Calculated properties

compound	symmetry	functional	result
tetragonal Zr$_2$CuAl	P4/mmm	r2SCAN	G-modulus 50.0 GPa; Young's modulus 131 GPa; Poisson's ratio σ 0.31; volumetric mass density 6.28 g cm⁻³; inverse volume compressibility 115 GPa; elastic anisotropy (universal index) 0.70
orthorhombic La$_2$PtAuZn$_4$	Amm2	r2SCAN	La 5d PDOS at E$_F$ (states/eV/La atom) 0.89; La 4f PDOS at E$_F$ (states/eV/La atom) 0.12; Pt 5d PDOS at E$_F$ (states/eV/Pt atom) 0.16; Au 5d PDOS at E$_F$ (states/eV/Au atom) 0.051; Zn 3d PDOS at E$_F$ (states/eV/Zn atom) 0.008
monoclinic AcCoF$_6$	C2/m	r2SCAN+U	splitting between the top valence band and the next same-spin band 0.00 eV
KYCu2Sb2	P-3m1	r2SCAN+rVV10	theoretical energy gap including spin-orbit interaction 0.00 eV
tetragonal Gd$_{10}$S$_{19}$	P4$_2$/n	r2SCAN	electron effective mass for density of states calculations 0.46 m0; effective density of states for electrons at T = 300 K 7.8e+18 per cm³; gap to the next-higher conduction band in the same spin channel 0.21 eV; effective mass of holes 1.8 m0; hole DOS mass m$_{dh}$ 4.4 m0; effective valence band density of states (300 K) 2.3e+20 per cm³
monoclinic Cu$_2$HgI$_3$Br	Cm	r2SCAN+SOC	spin-orbit split-off energy 0.32 eV; spin-splitting energy ΔE (VB) 14 meV; valence-band spin-splitting coefficient α 0.45 eV Å; conduction-band spin splitting 16 meV; coefficient α of the linear-in-k spin splitting in the conduction band 0.52 eV Å
monoclinic hafnium pyroarsenate	C2/c	HSE06	theoretical E$_g$^dir 6.01 eV; theoretical energy gap including spin-orbit interaction 6.01 eV; theoretical smallest direct gap including spin–orbit coupling (SOC) 6.01 eV
orthorhombic Ir$_4$Pt	Immm	r2SCAN	theoretical energy gap including spin-orbit interaction 0.00 eV
tetragonal YIr$_2$Ga$_2$	I4/mmm	r2SCAN	interband ε$_2$ at 0.5 eV 65; interband ε$_2$ at 0.75 eV 38; interband ε$_2$ at 1 eV 20; interband ε$_2$ at 1.25 eV 15; interband ε$_2$ at 1.5 eV 20; interband ε$_2$ at 2 eV 20
triclinic C$_{12}$H$_{12}$Br$_3$N$_2$Sb	P$\bar{1}$	r2SCAN+rVV10	theoretical smallest direct gap including spin–orbit coupling (SOC) 2.64 eV
hexagonal NiIr	P$\bar{6}$m2	r2SCAN	average net Bader charge per Ni atom 0.30 e; average net Bader charge per Ir atom -0.30 e
orthorhombic Fe$_2$Ni$_5$Ir	Pbam	r2SCAN	Fe 3d PDOS at E$_F$ (states/eV/Fe atom) 0.23; Ni 3d PDOS at E$_F$ (states/eV/Ni atom) 0.41; Ir 5d PDOS at E$_F$ (states/eV/Ir atom) 0.39
trigonal TlGaSiO$_4$	P31c	r2SCAN	minimum Si–O interatomic distance 1.62 Å; minimum Ga–O interatomic distance 1.82 Å; minimum Tl–O interatomic distance 2.95 Å
tetragonal Fr$_4$RhO$_5$	I4	r2SCAN	heat of formation -1.13 eV atom⁻¹
tetragonal MgTi$_3$Pd$_{12}$	P4/mmm	r2SCAN	mean Bader atomic volume of magnesium 5.5 Å^3; mean Bader atomic volume of titanium 9.6 Å^3; mean Bader atomic volume of palladium 17.0 Å^3
tetragonal tin ditelluride	I4/mmm	r2SCAN+rVV10	density of electronic states at ε$_F$ 0.63 per eV per atom